Computed values

Calculations on the reaction Ru(cymene)(tmm)* → Ru(cyclo[C(C(CH3)2)CHCHC(CH3)CHCH])(tmm)* + H* on Ru(0001) precovered with 1.9 tmm per nm² (1.59 nm² cell, cymene: p-cymene, tmm: trimethylenemethane) with RPBE//rev-vdW-DF2 (remark: the barrier may be too high, as the path starts above the reactants' lowest state; any barrier to entering the layer is left out) yield an energy of the transition state relative to the gas-phase reactant of 3.75 eV.